Computed values

compound	space group	case	theory	remark	result
alpha-Al$_{2}$O$_{3}$	R$\bar{3}$c, no. 167	carbon at the oxygen position, charge +3, C1 symmetry, local vibrational mode: the 2nd highest of 2, an asymmetric O-C-O stretch	RPBE at r2SCAN's lattice	its lab check passed, but had no case like this; may lie within the host's longitudinal optical band	harm. freq. 909 1/cm
otherwise H-covered Si(001)-2×1	-	band of the bend of SiH bonded to three Si (4 modes per cell) at the reacting site after the step Cl* + H* → HCl(g) (with one atom from each of two neighbouring top atoms that aren't dimerised (SiH-Cl and SiH-H); each site atom also has an outer H), 2.4 nm² cell	GGA-PBEsol	the product may have lower forms	intensity-weighted mean harmonic frequency 591 1/cm
alpha-cristobalite SiO$_{2}$ (101) surface carrying 4.9 × 10¹⁴ single silanols/cm²	-	band of the O-H stretch of OH bonded to Ru and Si (one mode per cell) at the reacting site after the step O-H* + Ru(EtCp)(dmpd) → O-Ru(EtCp)* + Hdmpd (dmpd = 2,4-dimethylpentadienyl), cell covering 1.6 square nanometres	r2SCAN+rVV10	such values missed their lab check in r2SCAN+rVV10; the product may have lower forms	harm. freq. 3793 1/cm; Morse-corrected vibrational frequency 3608 1/cm; harmonic band position after H → D exchange 2760 1/cm
hydroxyl-terminated monoclinic HfO$_{2}$($\bar{1}$11) with 2.3 terminal and 2.3 bridged OH per nm²	-	gain peak (mostly the O-H stretch of OH bonded to two Hf) in the infrared difference spectrum (after less before, reacting groups only, field normal to the surface, 20 cm-1 line width) of the step OH* + CF3COOH → O2CCF3* + H2O, cell covering 1.3 square nanometres	r2SCAN+rVV10	such values missed their lab check in r2SCAN+rVV10; the product may have lower forms	harm. freq. 3794 1/cm
β-Si$_{3}$N$_{4}$(0001) with 6.0 NH$_{2}$/nm² and 6.0 NH/nm²	-	band of the N-H stretch of hydrogen-bonded NH2 bonded to Hf and Si (one mode per cell) at the reacting site after the step N-H* + Hf(OMe)4 → N-Hf(OMe)3* + MeOH, cell covering 1.5 square nanometres	rev-vdW-DF2	such values missed their lab check in r2SCAN+rVV10; the product may have lower forms	harm. freq. 3219 1/cm
4H-SiC	P63mc	As on Si's site next to C on Si's site, 4H polytype, charge +1, C1 symmetry, local vibrational mode: the highest of 6 found about its light atoms, mostly of atoms other than the defect's C, in a phonon gap	RPBE at r2SCAN's lattice	its lab check passed, but had no case like this; the defect has a further local mode, which wasn't calculated	harm. freq. 715 1/cm